| compound | system | method | remark | result |
|---|---|---|---|---|
| the gas-phase reaction Fe(allyl)2 → Fe(allyl) + allyl | - | r²SCAN-D4//PBE0-D3(BJ) | not checked against measurements; a ground state's spin is unsure | bond dissociation energy at 298 K (as an enthalpy) 344.3 kJ mol⁻¹ |
| reactant complex of the gas-phase ligand exchange Sn(N(CH3)2)4 + AlH3 → SnH(N(CH3)2)3 + AlH2(N(CH3)2) | singlet | ωB97X-D3(BJ) | - | length of the Sn–N bond that is cleaved in the reaction 2.13 angstrom; Mayer bond index of the Sn-N bond that the reaction cleaves 0.57; length of the Al–H bond that is cleaved in the reaction 1.64 angstrom; Mayer bond index of the Al-H bond that the reaction cleaves 0.73; distance between the Sn and H atoms that become bonded in the reaction 2.39 angstrom; Mayer bond order of the Sn–H bond formed in the reaction 0.22 |
| a-InGaZnO$_{4}$ model prepared by cooling at 3 K/ps | O atom (bonded to 2 In and 2 Zn; 2.86 Å from the defect) at an O vacancy (charge 0; the missing O was bonded to 3 In and 1 Zn; nearest metals Zn at 1.7 Å, In at 1.8 Å, In at 2.6 Å, In at 3.1 Å and In at 3.3 Å) | DFT (r2SCAN) | such values missed their lab check; a learned potential made the glass | ¹⁷O quadrupole coupling C_Q (eQV_zz/h) 2.66 MHz; quadrupolar asymmetry 0.75 |
| Al_Ti substitutional defect in the TiN(111)/m-HfO$_{2}$(001)/TiN(111) heterostructure | in the electrode's outer plane at interface 1, at a site bonded to 1 Hf + 3 N + 1 O, 6.3×10¹³ per cm² | DFT (r2SCAN) | one site in one model; not checked against measurements | formation energy at the electrode's Fermi level, against fcc Al and hcp Ti 1.32 eV |